wurtz-stannite CdAg₂GeS₄, Be_Ge, 1 in 4 by DFT (PBEsol) (remark: doubtful) -> total spin moment ms of the cell 0.000 μB
TiTaNiAu [P4mm], (110) surface, 9.0 Å film by r2SCAN meta-GGA -> surface energy per unit area 2.08 J/m²